Simulation summary

orthorhombic MgGeN2 [Pna21]; an optimally tuned hybrid (PBE-based); tuned percentage of short-range HF exchange 24.5 %; WF spread Ω for the orbital used to tune the hybrid 1.35 Å²
ordered Ge₀.₁₂₅Si₀.₈₇₅ [R-3m, #166]; DFT-r2SCAN; electronic contribution to the dielectric constant 12.04; min. optical phonon freq. (Γ point) 92 cm-1; highest Γ-point phonon frequency including LO–TO splitting 508 cm-1
(120)-oriented Li₂CdTiO₄ surface [Pmn2₁, #31]; DFT-r2SCAN; specific surface energy 0.68 J m⁻²
Ca₃TaN₃ [Cmcm, #63]; DFT-HSE06; highest principal lattice thermal conductivity at room temperature from the Peierls–Boltzmann equation with the HSE06 hybrid functional 6.36 W/m·K